Relaxed structures from a DFT study of these cases:
- bis(ethylcyclopentadienyl)ruthenium adsorbed on a full inhibitor layer of imidazole (bound by imidazole → C3H3N2* + ½ H2; 4.4 per nm²) on bare Ru(0001)
- the reaction Ru(EtCp)2 → C14H17Ru* + H* (by C-H scission; Ru(EtCp)2 = bis(ethylcyclopentadienyl)ruthenium) at a full inhibitor layer of imidazole (bound by imidazole → C3H3N2* + ½ H2; 4.4 per nm²) on bare Ru(0001)
- bis(ethylcyclopentadienyl)ruthenium adsorbed on a full inhibitor layer of imidazole (bound by imidazole → C3H3N2* + ½ H2; 4.4 per nm²), less one molecule per cell, on bare Ru(0001)
- the reaction Ru(EtCp)2 → C14H17Ru* + H* (by C-H scission; Ru(EtCp)2 = bis(ethylcyclopentadienyl)ruthenium) at a full inhibitor layer of imidazole (bound by imidazole → C3H3N2* + ½ H2; 4.4 per nm²), less one molecule per cell, on bare Ru(0001)

They can include metastable forms and reference structures, such as a clean host or a free molecule. Learned potentials proposed many of the starting structures, and made any amorphous part.

A slab (C21H21N14Ru100), relaxed in r2SCAN+rVV10 with the first 50 atoms held:
156
Lattice="13.485 0 0 -6.7425 11.6784 0 0 0 25" pbc="T T F"
Ru 0 1.557 6
Ru 2.697 1.557 6
Ru 5.394 1.557 6
Ru 8.091 1.557 6
Ru 10.788 1.557 6
Ru -1.349 3.893 6
Ru 1.348 3.893 6
Ru 4.045 3.893 6
Ru 6.742 3.893 6
Ru 9.439 3.893 6
Ru -2.697 6.229 6
Ru 0 6.229 6
Ru 2.697 6.229 6
Ru 5.394 6.229 6
Ru 8.091 6.229 6
Ru -4.046 8.564 6
Ru -1.349 8.564 6
Ru 1.348 8.564 6
Ru 4.045 8.564 6
Ru 6.742 8.564 6
Ru -5.394 10.9 6
Ru -2.697 10.9 6
Ru 0 10.9 6
Ru 2.697 10.9 6
Ru 5.394 10.9 6
Ru 1.348 0.779 8.126
Ru 4.045 0.779 8.126
Ru 6.742 0.779 8.126
Ru 9.439 0.779 8.126
Ru 12.136 0.779 8.126
Ru 0 3.114 8.126
Ru 2.697 3.114 8.126
Ru 5.394 3.114 8.126
Ru 8.091 3.114 8.126
Ru 10.788 3.114 8.126
Ru -1.349 5.45 8.126
Ru 1.348 5.45 8.126
Ru 4.045 5.45 8.126
Ru 6.742 5.45 8.126
Ru 9.439 5.45 8.126
Ru -2.697 7.786 8.126
Ru 0 7.786 8.126
Ru 2.697 7.786 8.126
Ru 5.394 7.786 8.126
Ru 8.091 7.786 8.126
Ru -4.046 10.121 8.126
Ru -1.349 10.121 8.126
Ru 1.348 10.121 8.126
Ru 4.045 10.121 8.126
Ru 6.742 10.121 8.126
Ru 0.005 1.561 10.237
Ru 5.396 1.559 10.245
Ru 10.773 1.566 10.231
Ru 1.352 3.894 10.246
Ru 4.044 3.893 10.246
Ru 8.102 6.231 10.249
Ru -4.034 8.569 10.247
Ru 1.335 8.573 10.232
Ru -2.689 10.892 10.246
Ru 5.396 10.894 10.232
Ru 2.713 1.553 10.252
Ru 8.103 1.567 10.275
Ru -1.354 3.888 10.252
Ru 6.748 3.892 10.257
Ru 9.438 3.886 10.265
Ru -2.687 6.235 10.253
Ru 0.007 6.237 10.28
Ru 2.695 6.227 10.257
Ru 5.396 6.244 10.259
Ru -1.331 8.561 10.277
Ru 4.049 8.566 10.265
Ru 6.737 8.571 10.251
Ru -5.407 10.894 10.254
Ru 0 10.899 10.258
Ru 2.691 10.911 10.258
Ru 12.15 0.771 12.245
Ru 4.092 0.745 12.302
Ru 1.367 0.771 12.264
Ru 6.788 0.77 12.266
Ru 9.429 0.768 12.32
Ru -0.03 3.104 12.294
Ru 2.701 3.1 12.311
Ru 5.38 3.091 12.304
Ru 10.772 3.122 12.348
Ru 9.47 5.439 12.261
Ru -1.351 5.47 12.273
Ru 4.055 5.489 12.278
Ru 6.746 5.491 12.286
Ru -2.698 7.753 12.34
Ru 2.684 7.769 12.292
Ru 5.386 7.792 12.291
Ru 8.105 7.81 12.3
Ru 4.031 10.123 12.324
Ru -4.069 10.16 12.276
Ru -1.385 10.159 12.331
Ru 1.335 10.16 12.331
Ru 8.058 3.126 12.377
Ru 1.399 5.411 12.35
Ru 0.05 7.772 12.37
Ru 6.735 10.155 12.363
H 8.174 6.85 14.048
H 2.418 7.649 14.141
N -2.228 10.999 14.126
C 1.344 8.086 14.242
C 12.205 0.174 14.294
C 5.533 4.609 14.29
N 1.243 9.507 14.285
H -3.988 9.696 14.299
N 4.168 11.297 14.349
C 1.443 2.543 14.364
N 0.205 3.161 14.397
N 5.652 3.251 14.416
N 10.667 3.38 14.394
C 0.519 4.506 14.44
N 6.71 5.298 14.404
N -3.274 7.596 14.354
C 7.042 3.044 14.522
C 2.473 3.52 14.453
C 7.68 4.3 14.513
N 1.841 4.795 14.506
H 4.583 5.119 14.492
H -2.256 5.464 14.536
C 4.351 9.945 14.517
C -3.558 10.692 14.465
N 6.455 10.845 14.452
H 1.523 1.488 14.614
C 8.848 7.559 14.579
C 5.77 9.68 14.569
H -0.235 5.232 14.708
H 12.358 1.133 14.793
H 5.784 0.844 14.931
H 3.431 3.35 14.928
H 8.662 4.559 14.884
H 6.265 8.781 14.925
H 3.565 9.335 14.932
C 4.819 0.365 14.955
H 7.432 2.141 14.968
C -2.589 4.57 15.05
H 9.931 1.522 15.161
C 10.2 2.547 15.365
C 0.843 7.674 15.528
C -2.742 8.001 15.53
C 0.694 9.802 15.452
C -3.9 11.514 15.535
H -1.689 8.183 15.662
H 0.44 10.809 15.746
N 3.858 0.673 15.826
N 8.508 7.912 15.826
H 0.84 6.673 15.931
H -4.82 11.491 16.101
N 0.449 8.724 16.238
C 10.576 4.39 16.378
C -3.796 8.179 16.426
N 10.139 3.11 16.563
H -2.856 5.103 17.186
H -3.74 8.494 17.458

A slab (C35H39N14Ru101), relaxed in r2SCAN+rVV10 with the first 50 atoms held:
189
Lattice="13.485 0 0 -6.7425 11.6784 0 0 0 27.5" pbc="T T F"
Ru 0 1.557 6
Ru 2.697 1.557 6
Ru 5.394 1.557 6
Ru 8.091 1.557 6
Ru 10.788 1.557 6
Ru -1.349 3.893 6
Ru 1.348 3.893 6
Ru 4.045 3.893 6
Ru 6.742 3.893 6
Ru 9.439 3.893 6
Ru -2.697 6.229 6
Ru 0 6.229 6
Ru 2.697 6.229 6
Ru 5.394 6.229 6
Ru 8.091 6.229 6
Ru -4.046 8.564 6
Ru -1.349 8.564 6
Ru 1.348 8.564 6
Ru 4.045 8.564 6
Ru 6.742 8.564 6
Ru -5.394 10.9 6
Ru -2.697 10.9 6
Ru 0 10.9 6
Ru 2.697 10.9 6
Ru 5.394 10.9 6
Ru 1.348 0.779 8.126
Ru 4.045 0.779 8.126
Ru 6.742 0.779 8.126
Ru 9.439 0.779 8.126
Ru 12.136 0.779 8.126
Ru 0 3.114 8.126
Ru 2.697 3.114 8.126
Ru 5.394 3.114 8.126
Ru 8.091 3.114 8.126
Ru 10.788 3.114 8.126
Ru -1.349 5.45 8.126
Ru 1.348 5.45 8.126
Ru 4.045 5.45 8.126
Ru 6.742 5.45 8.126
Ru 9.439 5.45 8.126
Ru -2.697 7.786 8.126
Ru 0 7.786 8.126
Ru 2.697 7.786 8.126
Ru 5.394 7.786 8.126
Ru 8.091 7.786 8.126
Ru -4.046 10.121 8.126
Ru -1.349 10.121 8.126
Ru 1.348 10.121 8.126
Ru 4.045 10.121 8.126
Ru 6.742 10.121 8.126
Ru 2.695 1.551 10.242
Ru 5.39 1.553 10.24
Ru 10.778 1.56 10.242
Ru 4.049 3.895 10.249
Ru 6.748 3.895 10.242
Ru 5.396 6.243 10.248
Ru 8.097 6.221 10.235
Ru 6.738 8.571 10.24
Ru -5.401 10.897 10.245
Ru 5.392 10.894 10.248
Ru -0.002 1.551 10.253
Ru 8.098 1.564 10.254
Ru -1.348 3.891 10.262
Ru 1.343 3.889 10.251
Ru 9.439 3.89 10.264
Ru -2.685 6.226 10.267
Ru 0.009 6.228 10.271
Ru 2.684 6.227 10.268
Ru -4.037 8.572 10.254
Ru -1.345 8.561 10.263
Ru 1.351 8.567 10.264
Ru 4.05 8.563 10.255
Ru -2.699 10.887 10.25
Ru 0.017 10.895 10.254
Ru 2.7 10.904 10.253
Ru 1.324 0.73 12.278
Ru 4.034 0.769 12.294
Ru 6.775 0.779 12.258
Ru 12.152 0.758 12.273
Ru -0.005 3.064 12.32
Ru 2.7 3.094 12.308
Ru 5.391 3.082 12.298
Ru 10.806 3.11 12.286
Ru -1.329 5.428 12.297
Ru 4.052 5.452 12.27
Ru 6.753 5.482 12.279
Ru 9.495 5.462 12.309
Ru -2.732 7.72 12.322
Ru -0.022 7.808 12.336
Ru 2.717 7.765 12.309
Ru 8.061 7.805 12.257
Ru -4.058 10.116 12.335
Ru 1.326 10.131 12.339
Ru 4.08 10.15 12.267
Ru 6.728 10.146 12.285
Ru -1.355 10.155 12.307
Ru 9.471 0.802 12.364
Ru 8.062 3.133 12.362
Ru 1.371 5.416 12.351
Ru 5.384 7.822 12.358
H 2.92 8.855 13.998
N -2.24 10.911 14.088
C 1.638 3.737 14.184
N -3.462 6.979 14.202
H 2.587 3.109 14.259
C 5.59 4.509 14.286
H 0.631 7.637 14.283
H 8.08 8.001 14.304
N 9.879 1.032 14.426
N 0.42 3.1 14.422
N 5.748 3.159 14.418
N 6.757 5.228 14.36
N 4.811 7.821 14.388
N 0.838 9.805 14.362
C 7.15 2.979 14.478
H 10.112 3.173 14.517
C 7.76 4.259 14.454
H 4.634 4.988 14.52
C -3.345 10.149 14.49
C 4.246 0.502 14.565
C 3.45 8.053 14.568
H 5.008 1.263 14.665
C 1.528 5.072 14.677
C 0.223 8.603 14.651
H -3.176 9.104 14.688
C 8.827 7.34 14.783
H 7.55 2.083 14.929
H 8.714 4.554 14.868
C 10.212 2.224 15.038
C -0.339 4.08 14.998
H 2.331 5.735 14.961
H -1.731 6.096 15.134
N 0.264 5.236 15.213
C -2.771 6.359 15.235
H 3.18 10.717 15.202
N 3.098 0.562 15.318
H -1.364 3.891 15.277
H 5.684 9.838 15.286
C 0.428 10.64 15.349
C -4.147 11.017 15.272
H 7.44 0.005 15.353
C 10.076 0.093 15.363
H 12.812 0.822 15.395
C 5.241 7.352 15.57
H 6.26 7.04 15.742
N -0.507 8.637 15.77
H -5.047 10.735 15.786
C 3.155 7.721 15.89
N 8.704 6.994 16.042
C 6.111 10.384 16.115
C 13.078 0.11 16.164
C -0.384 9.912 16.209
C 10.584 1.965 16.329
C -3.585 6.372 16.336
H 2.196 7.772 16.389
N 10.486 0.615 16.524
N 4.277 7.286 16.508
H 10.9 2.637 17.112
H -0.883 10.255 17.105
H 0.033 2.561 17.27
H -3.369 6.015 17.332
C 6.654 9.821 17.311
C 0.181 0.459 17.411
H 1.657 1.942 17.404
H 6.705 8.768 17.545
H 8.157 0.525 17.673
H 2.337 9.646 17.685
C 0.641 1.824 17.801
Ru 4.997 11.034 17.92
C 7.14 10.906 18.114
C 2.992 10.073 18.43
C 8.487 0.652 18.706
H 8.835 1.683 18.81
H 4.405 8.41 18.851
C 2.856 11.385 18.986
C 4.088 9.422 19.053
H -5.867 10.81 19.078
C 0.619 2.094 19.298
H 6.49 1.078 19.429
H 0.965 3.107 19.508
H 0.202 11.051 19.551
C 7.31 0.396 19.656
H -0.393 1.987 19.694
H 1.268 1.405 19.842
C 4.695 10.373 19.939
C 3.948 11.593 19.865
H 10.878 0.81 20.438
H 5.545 10.193 20.58
H 7.604 0.544 20.696

A slab (C32H36N12Ru101), relaxed in r2SCAN+rVV10 with the first 50 atoms held:
181
Lattice="13.485 0 0 -6.7425 11.6784 0 0 0 30" pbc="T T F"
Ru 0 1.557 6
Ru 2.697 1.557 6
Ru 5.394 1.557 6
Ru 8.091 1.557 6
Ru 10.788 1.557 6
Ru -1.349 3.893 6
Ru 1.348 3.893 6
Ru 4.045 3.893 6
Ru 6.742 3.893 6
Ru 9.439 3.893 6
Ru -2.697 6.229 6
Ru 0 6.229 6
Ru 2.697 6.229 6
Ru 5.394 6.229 6
Ru 8.091 6.229 6
Ru -4.046 8.564 6
Ru -1.349 8.564 6
Ru 1.348 8.564 6
Ru 4.045 8.564 6
Ru 6.742 8.564 6
Ru -5.394 10.9 6
Ru -2.697 10.9 6
Ru 0 10.9 6
Ru 2.697 10.9 6
Ru 5.394 10.9 6
Ru 1.348 0.779 8.126
Ru 4.045 0.779 8.126
Ru 6.742 0.779 8.126
Ru 9.439 0.779 8.126
Ru 12.136 0.779 8.126
Ru 0 3.114 8.126
Ru 2.697 3.114 8.126
Ru 5.394 3.114 8.126
Ru 8.091 3.114 8.126
Ru 10.788 3.114 8.126
Ru -1.349 5.45 8.126
Ru 1.348 5.45 8.126
Ru 4.045 5.45 8.126
Ru 6.742 5.45 8.126
Ru 9.439 5.45 8.126
Ru -2.697 7.786 8.126
Ru 0 7.786 8.126
Ru 2.697 7.786 8.126
Ru 5.394 7.786 8.126
Ru 8.091 7.786 8.126
Ru -4.046 10.121 8.126
Ru -1.349 10.121 8.126
Ru 1.348 10.121 8.126
Ru 4.045 10.121 8.126
Ru 6.742 10.121 8.126
Ru 2.695 1.561 10.233
Ru 5.399 1.559 10.248
Ru 1.344 3.887 10.249
Ru 8.097 6.223 10.248
Ru -4.038 8.569 10.245
Ru -1.348 8.576 10.25
Ru 1.361 8.576 10.239
Ru 6.75 8.565 10.231
Ru -5.385 10.902 10.248
Ru -0.002 1.55 10.251
Ru 8.093 1.556 10.267
Ru 10.783 1.557 10.254
Ru -1.356 3.89 10.265
Ru 4.04 3.893 10.252
Ru 6.75 3.891 10.253
Ru 9.435 3.876 10.27
Ru -2.692 6.229 10.252
Ru 0.004 6.222 10.254
Ru 2.703 6.226 10.264
Ru 5.395 6.235 10.266
Ru 4.043 8.566 10.268
Ru -2.691 10.898 10.25
Ru 0.001 10.905 10.263
Ru 2.698 10.904 10.27
Ru 5.39 10.895 10.257
Ru 1.34 0.77 12.26
Ru 4.03 0.81 12.3
Ru 6.779 0.772 12.284
Ru 9.439 0.785 12.315
Ru 12.127 0.778 12.289
Ru -0.035 3.071 12.304
Ru 5.371 3.102 12.302
Ru 10.773 3.073 12.302
Ru -1.371 5.444 12.285
Ru 1.375 5.433 12.316
Ru 9.487 5.432 12.295
Ru 4.054 5.47 12.282
Ru 6.777 5.468 12.31
Ru -2.677 7.741 12.297
Ru 0.008 7.797 12.254
Ru 2.687 7.784 12.311
Ru 8.087 7.793 12.259
Ru -4.021 10.118 12.334
Ru -1.363 10.099 12.327
Ru 1.344 10.125 12.334
Ru 4.051 10.121 12.338
Ru 6.797 10.127 12.3
Ru 2.669 3.123 12.35
Ru 8.081 3.117 12.402
Ru 5.425 7.798 12.355
H 1.413 7.303 13.901
C 5.668 4.609 14.316
H 8.944 6.226 14.263
N -2.578 7.113 14.281
N 1.31 9.488 14.303
N 3.854 0.549 14.422
C 1.567 2.718 14.446
N 0.22 3.091 14.411
N 5.595 3.237 14.409
C 0.261 4.464 14.359
N 1.515 5.009 14.446
N 6.922 5.139 14.433
C 6.361 8.489 14.445
N 4.417 9.71 14.431
N 6.727 9.846 14.42
C 5.523 10.507 14.365
C -1.724 11.503 14.387
C 6.941 2.848 14.481
C 2.372 3.88 14.473
C 7.764 3.997 14.501
H 4.793 5.233 14.521
C 1.702 8.173 14.54
C 4.948 8.398 14.471
C -3.271 9.971 14.484
N -1.866 10.151 14.452
C -3.879 11.239 14.451
H 5.975 0.295 14.597
H -0.622 5.052 14.609
H 5.464 11.571 14.601
H 9.228 0.898 14.671
C -3.538 6.23 14.711
H 1.856 1.748 14.812
H 7.063 7.737 14.791
H -4.896 11.449 14.756
H 7.211 1.889 14.899
H 10.533 3.293 14.854
H 3.345 3.932 14.936
H 4.35 7.612 14.905
H -3.687 9.065 14.891
H 8.713 4.08 15.009
H -0.783 7.773 15.241
C -1.659 7.145 15.287
C 10 1.163 15.397
C 10.68 2.421 15.485
C 1.337 10.072 15.506
H 1.133 11.123 15.657
N -3.288 5.713 15.912
C 1.902 8.055 15.915
C -2.108 6.283 16.277
C 10.506 0.312 16.433
H 2.151 7.165 16.473
N 1.68 9.246 16.506
C 11.596 2.344 16.573
H 3.452 10.977 16.624
H -1.231 3.135 16.897
C 11.506 1.039 17.156
H 6.621 2.091 17.155
H 7.936 4.467 17.245
H -1.644 6.066 17.229
Ru 9.571 2.051 17.327
H 13.331 0.207 17.823
C 7.45 2.341 17.803
C 8.122 3.601 17.861
H 0.471 11.26 18.188
C 12.369 0.509 18.259
H 4.86 10.156 18.338
C 8.033 1.459 18.768
C 9.125 3.512 18.872
H 12.596 1.323 18.954
C 5.021 11.006 19.004
C 7.567 0.077 19.096
H 9.807 4.301 19.152
C 9.068 2.197 19.432
H 1.669 11.159 19.449
H 4.054 11.275 19.432
H 5.594 0.655 19.799
H 5.678 10.678 19.811
C 6.458 0.089 20.15
H 9.701 1.815 20.22
H -0.613 10.752 20.379
H 6.804 0.553 21.076

A slab (C32H36N12Ru101), relaxed in r2SCAN+rVV10 with the first 50 atoms held:
181
Lattice="13.485 0 0 -6.7425 11.6784 0 0 0 30" pbc="T T F"
Ru 0 1.557 6
Ru 2.697 1.557 6
Ru 5.394 1.557 6
Ru 8.091 1.557 6
Ru 10.788 1.557 6
Ru -1.349 3.893 6
Ru 1.348 3.893 6
Ru 4.045 3.893 6
Ru 6.742 3.893 6
Ru 9.439 3.893 6
Ru -2.697 6.229 6
Ru 0 6.229 6
Ru 2.697 6.229 6
Ru 5.394 6.229 6
Ru 8.091 6.229 6
Ru -4.046 8.564 6
Ru -1.349 8.564 6
Ru 1.348 8.564 6
Ru 4.045 8.564 6
Ru 6.742 8.564 6
Ru -5.394 10.9 6
Ru -2.697 10.9 6
Ru 0 10.9 6
Ru 2.697 10.9 6
Ru 5.394 10.9 6
Ru 1.348 0.779 8.126
Ru 4.045 0.779 8.126
Ru 6.742 0.779 8.126
Ru 9.439 0.779 8.126
Ru 12.136 0.779 8.126
Ru 0 3.114 8.126
Ru 2.697 3.114 8.126
Ru 5.394 3.114 8.126
Ru 8.091 3.114 8.126
Ru 10.788 3.114 8.126
Ru -1.349 5.45 8.126
Ru 1.348 5.45 8.126
Ru 4.045 5.45 8.126
Ru 6.742 5.45 8.126
Ru 9.439 5.45 8.126
Ru -2.697 7.786 8.126
Ru 0 7.786 8.126
Ru 2.697 7.786 8.126
Ru 5.394 7.786 8.126
Ru 8.091 7.786 8.126
Ru -4.046 10.121 8.126
Ru -1.349 10.121 8.126
Ru 1.348 10.121 8.126
Ru 4.045 10.121 8.126
Ru 6.742 10.121 8.126
Ru 2.69 1.556 10.238
Ru -2.692 6.234 10.243
Ru 5.399 6.221 10.244
Ru -4.042 8.577 10.246
Ru -1.343 8.577 10.242
Ru 1.351 8.568 10.239
Ru 4.036 8.569 10.242
Ru 6.731 8.572 10.226
Ru -0.002 1.547 10.254
Ru 5.398 1.563 10.251
Ru 8.096 1.557 10.256
Ru 10.787 1.554 10.256
Ru -1.35 3.89 10.262
Ru 1.348 3.893 10.252
Ru 4.039 3.889 10.255
Ru 6.748 3.891 10.253
Ru 9.436 3.875 10.266
Ru 0.007 6.224 10.258
Ru 2.701 6.228 10.262
Ru 8.099 6.227 10.251
Ru -5.4 10.893 10.271
Ru -2.691 10.902 10.252
Ru 0.006 10.903 10.256
Ru 2.696 10.903 10.26
Ru 5.401 10.896 10.281
Ru 1.312 0.751 12.282
Ru 4.036 0.819 12.299
Ru 6.791 0.772 12.278
Ru 9.466 0.79 12.297
Ru 12.131 0.762 12.307
Ru -0.038 3.076 12.305
Ru 2.665 3.126 12.348
Ru 5.378 3.107 12.314
Ru 10.774 3.056 12.298
Ru 9.504 5.432 12.296
Ru -1.368 5.464 12.282
Ru 1.383 5.474 12.338
Ru 4.055 5.48 12.275
Ru 6.788 5.465 12.309
Ru -2.659 7.762 12.288
Ru 0.025 7.796 12.263
Ru 2.697 7.776 12.279
Ru 5.353 7.78 12.294
Ru 8.07 7.829 12.28
Ru -1.33 10.096 12.32
Ru 1.384 10.112 12.33
Ru 4.044 10.153 12.289
Ru 8.093 3.109 12.408
Ru -3.995 10.133 12.352
Ru 6.773 10.093 12.374
H 9.193 6.016 14.142
H 7.894 7.9 14.175
C 5.712 4.634 14.334
N -2.444 7.097 14.255
N 5.761 8.197 14.254
C 7.084 8.711 14.266
N 1.796 9.852 14.331
N 3.957 0.573 14.417
N 0.166 3.175 14.405
N 5.629 3.263 14.428
C 0.265 4.545 14.357
N 1.537 5.038 14.449
N 6.971 5.15 14.438
N -1.763 10.176 14.44
C -1.619 11.528 14.364
C 1.491 2.749 14.455
C 6.969 2.864 14.527
C 2.349 3.874 14.482
C 7.798 4.002 14.53
H 4.845 5.273 14.528
C -3.224 5.98 14.488
C -3.166 9.992 14.48
C -3.774 11.264 14.456
H 6.088 0.307 14.571
H -0.594 5.163 14.607
H 1.356 7.768 14.683
H 1.724 1.759 14.811
H -4.782 11.507 14.765
H 9.161 0.151 14.88
H 7.226 1.894 14.926
H 3.327 3.889 14.94
H -3.558 9.078 14.893
H 8.771 4.085 14.995
C 1.672 8.722 15.097
C 2.218 10.82 15.213
C -1.628 7.194 15.336
H -0.895 7.98 15.433
C 5.186 8.601 15.376
C 7.173 9.364 15.546
H 4.147 8.414 15.613
H 10.229 2.785 15.735
N -2.955 5.393 15.664
H 12.086 0.106 15.818
H -5.437 9.806 16
C -1.958 6.142 16.19
N 6.02 9.291 16.195
N 1.968 8.913 16.372
C 12.463 0.881 16.471
H 9.759 1.28 16.52
C 2.313 10.235 16.455
C 10.259 2.236 16.687
H 1.13 0.309 16.787
C 0.31 0.986 16.977
C 11.692 1.961 17.005
H -1.514 5.909 17.146
H 2.619 10.688 17.386
H 8.468 3.162 17.479
C 0.374 2.14 17.818
C -0.922 2.739 17.833
C 9.515 3.022 17.756
H 9.946 4.014 17.889
H 1.246 2.495 18.345
H -1.201 3.62 18.391
Ru 12.435 0.708 18.642
H 4.479 9.741 18.592
H 9.552 2.492 18.71
C 4.835 10.487 19.287
H 6.983 9.922 19.523
H 9.771 0.072 19.699
C 6.171 10.587 19.775
C 4.08 11.556 19.857
C 12.982 0.039 20.644
C 11.689 0.653 20.695
H 10.511 2.386 21.052
H 0.372 0.382 21.177
C 11.291 1.808 21.556
H -1.338 2.478 21.678
H 9.918 0.702 22.825
C 10.79 1.35 22.928
H 11.562 0.786 23.454
H 10.509 2.203 23.548

A slab (C32H36N12Ru101), relaxed in r2SCAN+rVV10 with the first 50 atoms held:
181
Lattice="13.485 0 0 -6.7425 11.6784 0 0 0 30" pbc="T T F"
Ru 0 1.557 6
Ru 2.697 1.557 6
Ru 5.394 1.557 6
Ru 8.091 1.557 6
Ru 10.788 1.557 6
Ru -1.349 3.893 6
Ru 1.348 3.893 6
Ru 4.045 3.893 6
Ru 6.742 3.893 6
Ru 9.439 3.893 6
Ru -2.697 6.229 6
Ru 0 6.229 6
Ru 2.697 6.229 6
Ru 5.394 6.229 6
Ru 8.091 6.229 6
Ru -4.046 8.564 6
Ru -1.349 8.564 6
Ru 1.348 8.564 6
Ru 4.045 8.564 6
Ru 6.742 8.564 6
Ru -5.394 10.9 6
Ru -2.697 10.9 6
Ru 0 10.9 6
Ru 2.697 10.9 6
Ru 5.394 10.9 6
Ru 1.348 0.779 8.126
Ru 4.045 0.779 8.126
Ru 6.742 0.779 8.126
Ru 9.439 0.779 8.126
Ru 12.136 0.779 8.126
Ru 0 3.114 8.126
Ru 2.697 3.114 8.126
Ru 5.394 3.114 8.126
Ru 8.091 3.114 8.126
Ru 10.788 3.114 8.126
Ru -1.349 5.45 8.126
Ru 1.348 5.45 8.126
Ru 4.045 5.45 8.126
Ru 6.742 5.45 8.126
Ru 9.439 5.45 8.126
Ru -2.697 7.786 8.126
Ru 0 7.786 8.126
Ru 2.697 7.786 8.126
Ru 5.394 7.786 8.126
Ru 8.091 7.786 8.126
Ru -4.046 10.121 8.126
Ru -1.349 10.121 8.126
Ru 1.348 10.121 8.126
Ru 4.045 10.121 8.126
Ru 6.742 10.121 8.126
Ru 0 1.547 10.249
Ru 2.695 1.56 10.233
Ru 5.397 1.562 10.246
Ru 1.346 3.887 10.25
Ru 0.002 6.218 10.249
Ru 8.095 6.222 10.25
Ru 1.375 8.576 10.233
Ru 6.751 8.563 10.232
Ru -5.384 10.901 10.248
Ru 8.094 1.557 10.261
Ru 10.783 1.559 10.25
Ru -1.357 3.889 10.261
Ru 4.038 3.892 10.254
Ru 6.749 3.893 10.253
Ru 9.435 3.874 10.268
Ru -2.69 6.23 10.255
Ru 2.704 6.235 10.268
Ru 5.395 6.235 10.266
Ru -4.033 8.565 10.251
Ru -1.348 8.573 10.255
Ru 4.044 8.564 10.259
Ru -2.691 10.899 10.251
Ru -0.004 10.905 10.258
Ru 2.7 10.905 10.262
Ru 5.391 10.895 10.253
Ru 1.341 0.767 12.26
Ru 4.031 0.81 12.3
Ru 6.781 0.776 12.279
Ru 9.441 0.789 12.302
Ru 12.117 0.778 12.289
Ru -0.042 3.062 12.3
Ru 5.367 3.103 12.303
Ru 10.77 3.068 12.297
Ru -1.368 5.435 12.285
Ru 1.374 5.432 12.316
Ru 9.492 5.428 12.3
Ru 4.05 5.477 12.283
Ru 6.775 5.464 12.312
Ru -2.67 7.741 12.311
Ru 0.043 7.786 12.259
Ru 8.084 7.793 12.262
Ru -4.02 10.117 12.334
Ru -1.365 10.097 12.327
Ru 4.051 10.124 12.335
Ru 6.796 10.125 12.296
Ru 1.337 10.164 12.325
Ru 2.666 3.122 12.351
Ru 8.086 3.111 12.408
Ru 2.659 7.778 12.351
Ru 5.419 7.796 12.361
H 0.435 7.536 14.085
H 8.945 6.156 14.157
C 1.43 8.112 14.218
C 0.205 4.427 14.346
C 5.659 4.589 14.318
N -2.627 7.129 14.318
N 1.298 9.53 14.29
N 3.87 0.552 14.424
C 1.529 2.696 14.447
N 0.179 3.054 14.413
N 5.588 3.218 14.413
N 1.455 4.984 14.428
N 6.911 5.122 14.436
C 6.354 8.475 14.437
N 4.425 9.725 14.419
N 6.737 9.829 14.414
C 5.543 10.507 14.353
C -1.716 11.493 14.384
C 6.936 2.831 14.486
C 2.325 3.865 14.467
C 7.756 3.981 14.508
H 4.782 5.212 14.517
C 4.937 8.403 14.461
C -3.279 9.978 14.487
N -1.871 10.143 14.456
C -3.872 11.252 14.455
H 5.993 0.269 14.579
H -0.685 5.007 14.6
C -3.538 6.151 14.63
H 5.499 11.57 14.595
H 9.452 0.759 14.836
H 1.827 1.729 14.816
H 7.042 7.716 14.796
H -4.888 11.469 14.76
H 7.211 1.871 14.898
H 3.295 3.932 14.936
H 4.337 7.632 14.92
H -3.708 9.079 14.896
H 10.491 3.25 14.998
H 8.699 4.071 15.027
C -1.803 7.189 15.401
C 1.898 7.757 15.543
H -1.01 7.914 15.472
C 1.693 9.88 15.493
C 10.169 1.101 15.58
C 10.718 2.417 15.65
N 10.14 5.601 15.831
H 1.746 10.904 15.831
H 2.062 6.753 15.903
C -2.255 6.246 16.316
N 2.057 8.833 16.29
C 10.768 0.317 16.618
H 6.526 0.788 16.61
C 11.648 2.447 16.726
H 3.844 10.949 16.817
H -1.249 3.3 17.028
H 7.208 3.515 17.095
H -6.405 11.108 17.069
H 0.959 1.076 17.23
C 11.694 1.149 17.326
H -1.855 6.026 17.295
Ru 9.671 1.96 17.516
C 6.607 0.663 17.692
C 0.491 0.251 17.773
H 4.51 0.14 17.889
C 7.774 3 17.857
H 0.211 11.319 17.864
H 4.844 1.862 18.102
C 7.619 1.624 18.228
C 5.219 0.858 18.307
C 12.644 0.7 18.386
H -5.555 11.593 18.543
H 9.124 4.607 18.619
C 8.783 3.585 18.677
H 5.456 11.557 18.952
H -0.666 1.516 19.092
C 8.542 1.373 19.292
H 5.248 0.722 19.39
C 9.258 2.576 19.568
H 8.667 0.426 19.797
H 10.023 2.7 20.319
